DFT results

We ran DFT (PBEsol) on interstitial H diffusion in rhombohedral AlLaO3 (path: the lowest for long-range travel, charge +1) (remark: rough, as the host's stress is far from linear; a rival form or path lies close; an unconfirmed saddle; not checked against measurements) and found that its migration volume (positive if pressure raises the barrier) is 0.7 Å³, its slope of the migration barrier with tensile biaxial strain in the (001) plane is -1 meV/%, its slope of the migration barrier with tensile strain under uniaxial stress along [100] (minimum over orientations) is -102 meV/% and its slope of the migration barrier with tensile strain under uniaxial stress along [100] (maximum over orientations) is 61 meV/%.